Calculated properties

crystal  symmetry  system  theory  remark  result  experiment
reaction Ni(acac)2* → Ni(CH3C(O)CHC(CH2)O)(acac)* + H* on Ni/Si-terminated NiSi(111) precovered with 5.2 Cl per nm²  -  1.54 nm² cell, acac: acetylacetonate  harmonic transition-state theory on r2SCAN+rVV10//rev-vdW-DF2  the same calculation in rev-vdW-DF2 missed its lab check on clean surfaces' barriers; the layer rearranges into a higher form than its reference, and a lower one may exist; the search may have missed a lower arrangement of the layer; may be too fast, as any rise to the separated fragments isn't counted  log10 k_fwd (s⁻¹) at 200 °C -0.5; log10 k_fwd (s⁻¹) at 300 °C 1.8; log10 k_fwd (s⁻¹) at 400 °C 3.4  -
cubic ZnS  -  Al_Zn center  r2SCAN with HSE06 band edges + a hydrogenic model with r2SCAN's band mass  the host's gap may be too narrow; this method missed its lab check  (+/0) donor level above the valence band 3.34 eV; (+/0) donor level below the conduction band 0.04 eV  ZnS (zinc blende, F-43m): defect level below the conduction band 0.18 eV (single crystal, for Al, donor, heavily doped, carrier density vs temperature)
Si0.5Ge0.5(100), with OH on each dimer's Si and H on its Ge, on alternate sides of the row  -  etch step (*GeH)(*Si)2Si(OH) + HBr(g) → (*GeH)(*Si)2SiBr + H2O(g) (HBr replacing OH), at the Si that starts bonded to O at 1.66, Si at 2.35, Si at 2.36 and Ge at 2.47 Å, whose 1.66 Å bond breaks, 1.22 nm² cell  r2SCAN+rVV10  one random arrangement of the alloy  interatomic distance between the newly bonded Si and Br atoms in the product 2.26 Å  -
reaction of WOF4 with HBr to form WOBrF3 and HF in the gas phase  -  -  transition-state theory with Eckart tunneling on ωB97M-V//ωB97X-D3(BJ)  this method missed its lab check on rates  base-10 logarithm of the limiting high-pressure rate constant k_∞ in cm³ molecule⁻¹ s⁻¹ at 100 °C -20.3; base-10 logarithm of the limiting high-pressure rate constant k_∞ in cm³ molecule⁻¹ s⁻¹ at 200 °C -18.8; base-10 logarithm of the limiting high-pressure rate constant k_∞ in cm³ molecule⁻¹ s⁻¹ at 300 °C -17.8; base-10 logarithm of the limiting high-pressure rate constant k_∞ in cm³ molecule⁻¹ s⁻¹ at 400 °C -17.0  -
vapor-phase conversion of RuH2(PF3)3 into RuH3I(PF3)3 via HI oxidative addition  -  -  PBE0-D3(BJ)//ωB97X-D3(BJ)  the same calculation in ωB97M-V missed its lab check on transition metals' reaction enthalpies; a species has a lower, rearranged form  Δ_rH(298 K) -100.7 kJ mol⁻¹  -
layered hexagonal (held flat) ZnO with Li on 4.17% of the cation sites and compensating vacancies on 2.08% of the O sites  -  stress-free, one quasi-random Zn46Li2O47 cell  r2SCAN+rVV10  -  volume per cation 22.35 Å³; lattice parameter ratio c/a 1.289  -
I transfer to the surface (TaI5* → TaI4* + I*) on the Al-terminated Al3Ta(110) slab with a preadsorbed H layer of 17.2 atoms nm⁻²  -  1.4 nm² surface supercell  r2SCAN+rVV10//rev-vdW-DF2  the same calculation in rev-vdW-DF2 missed its lab check on clean surfaces' barriers; the surface itself rearranges; the search may have missed a lower arrangement of the layer; may include a further rebuilding of the surface; any barrier to entering the layer is left out  E_TS relative to the gas-phase reactant -2.12 eV  -
cubic BN (F-43m) with Ge on 3.12% of the N sites (2.7×10²¹ cm⁻³)  -  periodic array of neutral dopants, at the undoped r2SCAN lattice, site symmetry 3m, no spin-orbit coupling  LAK on r2SCAN geometries  not checked against measurements; another form is close in energy, and other methods may prefer it  unfolded valence-band group velocity relative to the undoped host at the one-hole-per-dopant Fermi level 0.83; percentage of spectral weight left in the unfolded valence band at the level reached if each dopant contributed one hole 68 %; fraction of valence-band states on Ge at the Fermi energy set by one hole per dopant 1.7 %; undoped valence-band weight on the to-be-substituted atom at E_F for a hole density equal to the dopant density 2.6 %  -
TiSi2  Cmcm  Re_Ti center, Δμ_i ≤ 0 and vacancy E_f ≥ 0 as the only bounds on the rich limits, no limits from other compounds  RPBE on r2SCAN geometries  not checked against measurements  defect formation energy of dissolved Re, Ti-rich chemical potentials, bulk Re reference 2.07 eV; defect formation energy of dissolved Re, Si-rich chemical potentials, bulk Re reference 0.69 eV  -
H-covered GaN(000-1)  -  reaction GaH(g) → GaH* (adsorption of a growth species), H on three top atoms in four, 1.05 nm² cell  RPBE//r2SCAN+rVV10  not checked against measurements  E_ads (negative for exothermic adsorption) -0.80 eV  -
hydroxylated anatase TiO2(001), with 4.7 terminal OH per nm²  -  Br atom (no bond to the surface; accepting 2 H bonds from O) of reacted HBr (split into Br (with no bond to the surface) and H (on O)), coverage 0.78 per nm²  HSE06 ΔSCF on r2SCAN+rVV10 geometries  not checked against measurements; the real surface's full reconstruction is left out; other products may be lower  Br 3d5/2 core-electron binding energy shift (ΔCEBE) relative to Br bound to H in an isolated HBr molecule -4.58 eV  -
oxidation of the Ge–Si bond in SiGe (modeled by the cluster GeH(OH)2-SiH3) by H2O2 combined with HCl in aqueous solution  -  nonconcerted oxidation, 3 additional explicit H₂O, 1 M preformed etchant complex  LC-ωPBE-D3(BJ)/SMD//B3LYP-D4  this method missed its lab check; the change with temperature is unreliable; ωB97M-V's barriers for Ge and SiGe are far above those from measured etch rates  lg(k/s⁻¹) per bond from Eyring theory at 80 °C and c(preassociated etchant) = 1 mol/L -3.0  -